{"compound": "Fm-3m NbN(100) on P4/nmm PrOI(001)", "method": "r²SCAN+rVV10", "shortest nearest-neighbor distance across the interface [Å]": 3.37, "interface dipole (ID) [eV]": 0.109}
{"compound": "BaAgP(10-10) (P6_3/mmc) covered by NbAs2(10-1) (C2/m)", "method": "r²SCAN+rVV10", "shortest nearest-neighbor distance across the interface [Å]": 2.43, "interface dipole (ID) [eV]": 1.31}
{"compound": "GaGeTe(0001) (R-3m) covered by CuTe(001) (Pmmn)", "method": "r²SCAN+rVV10", "shortest nearest-neighbor distance across the interface [Å]": 3.85, "interface dipole (ID) [eV]": -0.0291}
{"compound": "Sc2Se3(001) (Fddd) covered by Fe3Si(110) (Fm-3m)", "method": "r²SCAN+rVV10", "shortest nearest-neighbor distance across the interface [Å]": 2.45, "interface dipole (ID) [eV]": 0.491}
{"compound": "P-6m2 WC(10-10) on Fm-3m Cs2ZrCl6(100)", "method": "r²SCAN+rVV10", "shortest nearest-neighbor distance across the interface [Å]": 3.37, "interface dipole (ID) [eV]": 0.402}
{"compound": "YInO3(11-20) (P6_3cm) covered by NbAs(101) (I4_1md)", "method": "r²SCAN+rVV10", "shortest nearest-neighbor distance across the interface [Å]": 1.79, "interface dipole (ID) [eV]": 1.02}
{"compound": "La2Si2O7(011) (P2_1/c) covered by Ru2Si(001) (Pnma)", "method": "r²SCAN+rVV10", "shortest nearest-neighbor distance across the interface [Å]": 1.84, "interface dipole (ID) [eV]": 3.15}
{"compound": "Lu2Si2O7(010) (C2/m) covered by Pd(111) (Fm-3m), lattice match 3", "method": "r²SCAN+rVV10", "shortest nearest-neighbor distance across the interface [Å]": 2.20, "interface dipole (ID) [eV]": 1.72}